First-principles data

2H-S2W (P63/mmc), ruthenium incorporated on the tungsten sublattice (Ru_W) by DD-RSH-CAM (remark: less sure for a partly filled d or f shell; a lower state may be missing) → transition level above valence band (0/-1) 1.29 eV, transition level below conduction band (0/-1) 0.33 eV
rhombohedral FOY, interstitial boron atom (B_i) by DD-RSH-CAM (remark: a lower state may be missing; the host's gap may be too wide; this method missed its lab check) → transition level above valence band (+3/+1) 5.83 eV, transition level below conduction band (+3/+1) 2.69 eV, transition level above valence band (+1/0) 6.04 eV, transition level below conduction band (+1/0) 2.48 eV, transition level above valence band (-2/-3) 7.12 eV, transition level below conduction band (-2/-3) 1.40 eV
2H-Se2W, manganese incorporated on the tungsten sublattice (Mn_W) by r2SCAN+rVV10 with HSE06 band edges (remark: less sure for a partly filled d or f shell; a charge may not be stable; this method missed its lab check) → transition level above valence band (-1/-2) 1.43 eV, transition level below conduction band (-1/-2) 0.07 eV
coplanar Se vacancy pair on neighbouring sites in free-standing 1T-PtSe2 monolayer by dielectric-dependent range-separated hybrid r2SCAN (remark: such values missed their lab check) → transition level above valence band (+1/0) 0.75 eV, transition level below conduction band (+1/0) 1.73 eV, transition level relative to the vacuum level (+1/0) -5.70 eV, transition level above valence band (0/-1) 1.83 eV, transition level below conduction band (0/-1) 0.65 eV, transition level relative to the vacuum level (0/-1) -4.61 eV